Simulation summary

According to HSE06 hybrid DFT, the complex formed by an Al-for-Ga substitution and a Mn-for-Ga substitution in gallium(III) nitride (charge 0, spin 2, about Cs symmetry, nucleus: Ga with 4 N at 1.92 to 1.95 Å, 3.22 Å from the atom with the most spin, mean of 2 alike) has a C$_{Q}$(⁶⁹Ga) of 3.07 MHz, an EFG asymmetry parameter η of 0.38, a local spin population from Voronoi analysis of 0.012 electrons, a net s-electron spin within the atom's projector augmented-wave sphere of 0.003 electrons, an atomic p spin population ρ$_{p}$ (PAW sphere) of 0.005 electrons and an integrated d spin density inside the atomic PAW sphere of 0.003 electrons.